Computed values

| compound | space group | system | functional | remark | result |
|---|---|---|---|---|---|
| loss of one H atom from adsorbed CH3C(O)NCH2 to the Ru(0001) surface, leaving CH3C(O)NCH* and H* | - | - | rev-vdW-DF2 | this method missed its lab check | barrier height from the adsorbed reactant to the transition state 0.49 eV; transition-state energy referenced to the vapor-phase reactant -2.43 eV |
| bare Pt(111) | - | O atom (in C5MoO5; bonded to C; O-C 1.14 Å; one of 2 alike) of the adsorbed product of the step Mo(CO)6 → Mo(CO)5* + CO*, coverage 0.94 per nm² | r²SCAN ΔSCF on r²SCAN+rVV10 geometries | its lab check passed, but had no case like this; the program warned about the relaxation's electronic state; the product may have lower forms | Fermi-referenced O 1s XPS binding energy calibrated to a single measured peak 532.02 eV |
| Cl on O's site in amorphous In-Ga oxide (In:Ga = 1:2) | - | - | r²SCAN | a learned potential made the glass; not checked against measurements; some of its traps are shallow in r2SCAN, and may ionise in a larger cell | σ of ε(+1/-1) over sites 0.23 eV |
| gas-phase reaction Zn(nPr)2 → ZnH(nPr) + propene | - | - | ωB97M(2)//PBE0-D3(BJ) | not checked against measurements | enthalpy of activation at 298 K (one step) 180.2 kJ mol⁻¹ |
| CH3N(CH3)CCH* → N(CH3)2* + CHC* on Al/Ni-terminated NiAl(110) | - | - | r²SCAN+rVV10//rev-vdW-DF2 | not checked against measurements | reaction energy with each species adsorbed separately 0.24 eV |
| hydroxylated anatase-phase TiO2 (001), terminal OH site density 4.7 per nm² | - | reaction O-H* + Ti(NMe2)4 → O-Ti(NMe2)3* + HNMe2 (first ligand exchange), 1.28 nm² simulation cell | RPBE//r²SCAN+rVV10 | r2SCAN+rVV10 missed its lab check on barriers; no saddle was found | energetic span of the reaction path, desorption included (largest rise from any state to a later one) 0.01 eV |
| In4AsP3 | P-43m | interstitial Cl, an ordered alloy, with the pure elements as reservoirs | r²SCAN+rVV10 with HSE06 band edges | a lower state may be missing; not checked against measurements | formation energy ΔE_f with the Fermi level at the center of the bandgap 0.74 eV; q minimizing the formation energy E_f(q) at E_F = E_g/2 above the VBM 1 e |
| the gas-phase reaction H2O + Si(NH2)4 → NH3 + Si(OH)(NH2)3 | - | second reactant: a molecular model of an amino group; surface modeled: silicon nitride | ωB97X-D3(BJ) | - | distance between the H and O atoms of the reacting bond in the first reactant 0.96 angstrom; MBO(H–O) for the reacting bond in the first reactant 1.00; reacting Si-N bond distance in reactant 2 1.72 angstrom; second-reactant Mayer bond order for the Si–N bond that undergoes reaction 1.18; charge on the silicon centre in the second reactant by Hirshfeld partitioning 0.46 e |
| HF-modified hydroxylated α-quartz SiO2(0001), starting from 9.7 geminal silanols per nm² and adsorbing 5.6 HF per nm² | - | in-plane supercell area: 1.44 nm2 | r²SCAN+rVV10 | - | E_vac(modified) − E_vac(unmodified), each relative to the potential deep in the slab -0.07 eV |
| gaseous Rh(chd)⁺ | - | singlet, cation of: (1,3-cyclohexadiene)rhodium | ωB97X-D3(BJ) | - | ZPE 3.442 eV |
| bare Cu(111) versus methylated amorphous SiO2 (a model of SiOCH), with 2.8 Si-CH3 and 1.4 OH per nm² | - | initial uptake of bis(diethylamino)silane after the inhibitor (dimethylamino)trimethylsilane (100 Pa; a layer with a one-molecule gap in each cell wherever it stays, which leaves SiOCH with none), precursor at 10 Pa | transition-state theory on r²SCAN+rVV10 (no better than guessing on published processes) | this method missed its lab check on sticking probabilities; first steps on ideal surfaces, not a film's selectivity; one patch of a glass that a learned potential made; the slab may have a lower form; this approach missed its lab check on selectivity; uptake on Cu(111) may be too high; uptake on SiOCH may be too high | base-10 logarithm of the uptake rate on Cu(111) relative to SiOCH at 150 °C 2.1; base-10 logarithm of the uptake rate on Cu(111) relative to SiOCH at 250 °C 3.2; base-10 logarithm of the uptake rate on Cu(111) relative to SiOCH at 350 °C 3.9 |
| CHCH(CH)O* + O* → CHCH(C)O* + OH* step on the (211) surface of Ir | - | - | harmonic transition-state theory on RPBE//rev-vdW-DF2 | - | log10 of the forward rate constant in s⁻¹ at 200 °C, per site at unit coverages -5.4; log10 of the forward rate constant in s⁻¹ at 300 °C, per site at unit coverages -2.2; log10 of the forward rate constant in s⁻¹ at 400 °C, per site at unit coverages 0.1; log10 k_b (s⁻¹ per site, unit coverages) at 300 °C -1.4 |